Computed values

orthorhombic Mo2SnMnMg2Ba6O18 (Immm) / r2SCAN meta-GGA / magnetization M 0.00 μB/atom
monoclinic Mg2Ag3SbO6 (C2/m) / r²SCANh / magnetization M 0.00 μB/atom
spinel Al2CdS4 / r²SCAN+rVV10 / magnetization M 0.00 μB/atom
rhombohedral Ta4Ba5O15 (R-3m) / HSE06 hybrid DFT / magnetization M 0.00 μB/atom
hexagonal TaSnS2 (P63/mmc) / r²SCAN+rVV10 / magnetization M 0.00 μB/atom
tetragonal Cd2Re3Ti5 (P4mm) / r²SCAN+rVV10 (remark: the magnetic order is undecided) / magnetization M 0.14 μB/atom
monoclinic PtLu2Ge6 (C2/m) / r2SCAN meta-GGA / magnetization M 0.00 μB/atom
orthorhombic As4S3 (Pnma) / HSE06+D3 / magnetization M 0.00 μB/atom
Nd2O3 (P-3m1) / r2SCAN meta-GGA (remark: 4f moments left out) / magnetization M 0.00 μB/atom
tetragonal Co5Nb4Sb5 (I-4) / r²SCAN+rVV10 / magnetization M 0.00 μB/atom
Hf15Ti4C16As4 (P63mc) / r²SCAN+rVV10 / magnetization M 0.00 μB/atom
Y4O4(O2)F2 (C2/m) / r2SCAN meta-GGA / magnetization M 0.00 μB/atom
monoclinic Bi3LaS8 (Cm) / vdW-DF-cx / magnetization M 0.00 μB/atom
chrysoberyl (Al2BeO4) / r²SCAN+rVV10 / magnetization M 0.00 μB/atom
α-V2O5 (Pmmn) / r²SCAN+rVV10 / magnetization M 0.00 μB/atom
tetragonal SnThBaO (P4/nmm) / r²SCAN+rVV10 / magnetization M 0.00 μB/atom
modified-fluorite RuO2 / r2SCAN meta-GGA / magnetization M 0.00 μB/atom
3R-WS2 (R3m) / vdW-DF-cx / magnetization M 0.00 μB/atom
hexagonal Nb3S4 (P63/m) / B3LYP / magnetization M 0.00 μB/atom
monoclinic ordered Sr0.5Ca0.5UO4 (P2/m) / r2SCAN meta-GGA / magnetization M 0.00 μB/atom
BeAlPTe (R3m) / HSE06+D3 / magnetization M 0.00 μB/atom
TlIn15Sn16O56 (R-3m) / r2SCAN meta-GGA / magnetization M 0.00 μB/atom
hexagonal Zr4HgN3 (P63/mmc) / r2SCAN meta-GGA / magnetization M 0.00 μB/atom
orthorhombic CuGdSrSe3 (Pnma) / r²SCAN+rVV10 (remark: the magnetic order is undecided) / magnetization M 0.00 μB/atom
Ni(NO3)2 (R-3) / r²SCAN+U+rVV10 / magnetization M 0.00 μB/atom
tetragonal AlNi4Fe3 (I4/mmm) / r2SCAN meta-GGA / magnetization M 1.37 μB/atom
SrCu3Ti4O12 (Im-3) / HSE06 hybrid DFT / magnetization M 0.00 μB/atom
KTl3Bi2O2(BO3)2 (P1) / r2SCAN meta-GGA / magnetization M 0.00 μB/atom
orthorhombic NbNa2AsO6 (Ima2) / r2SCAN meta-GGA / magnetization M 0.00 μB/atom
monoclinic Au2MgI4 (P2/m) / r2SCAN meta-GGA / magnetization M 0.00 μB/atom
Mn5Si3-type Y5Si3 / revTPSS / magnetization M 0.00 μB/atom
Co3NiAlSi3 (Pm) / r2SCAN meta-GGA (remark: the magnetic order is undecided) / magnetization M 0.18 μB/atom